Calculated properties

compound, case, theory, remark, harmonic wavenumber [cm-1]
α-cristobalite SiO2(101) surface with 4.9 single silanol groups per nm², "band of the Si-O stretch of O bonded to Ru and Si (one mode per cell) at the reacting site before the step O-Ru(EtCp)* + N2H4 → O-Ru(NHNH2)* + EtCpH (earlier: Ru(EtCp)(dmpd) binds at O-H and loses dmpd as Hdmpd; dmpd = 2,4-dimethylpentadienyl), lateral cell size 1.6 nm²", DFT-PBEsol, such values missed their lab check in r2SCAN+rVV10; another conformer than in r2SCAN+rVV10, 991